Simulation summary

* Zn2(NH2)F3 [Pnma]: r2SCAN+rVV10 static dielectric constant ε_0 6
* B2CsO6Ta [R3m, No. 160]: DFT (r2SCAN) static dielectric constant ε_0 8
* BaBeO4Si [Cm, No. 8]: DFT (r2SCAN) static dielectric constant ε_0 9
* NbO10P3 [P21/c, No. 14]: DFT (r2SCAN) static dielectric constant ε_0 6
* O19Sr7W4 [C2, No. 5]: DFT (r2SCAN) static dielectric constant ε_0 39
* o'-phosphoric anhydride: DFT (r2SCAN) static dielectric constant ε_0 6
* Zr3SnO8 [P2]: DFT (r2SCAN) static dielectric constant ε_0 22
* NaSTl [P4/nmm, No. 129]: hybrid DFT (HSE06) static dielectric constant ε_0 22
* FHfN [Pmmn, No. 59]: r2SCAN+D4 static dielectric constant ε_0 23
* AsHgS3 [P-1, No. 2]: r2SCAN+rVV10 static dielectric constant ε_0 25
* LiTaWO6 [P-421m]: DFT (r2SCAN) static dielectric constant ε_0 40
* LiAlH4 (lithium alanate) [I-4, No. 82]: DFT (r2SCAN) static dielectric constant ε_0 4